r2SCAN on r2SCAN+rVV10 geometries predicts that a Se atom (bonded to 3 Co of the surface) of reacted H2Se (split into Se (on Co) and 2 × H (on Co)) on uncovered (0001) face of cobalt (coverage 1.19 per nm²) (remark: other products may be lower) has a ground-state Bader charge of Se of -0.46 e, an atoms-in-molecules (AIM) charge on Se with the core vacancy present and its charge counted of -0.42 e, a ground-state local spin moment of Se of 0.11 μB, a local spin magnetic moment on Se in the core-hole state of 0.07 μB and a ΔN_Bader of the adsorbate (core-hole state minus ground state, overestimates charge transfer) of 0.95.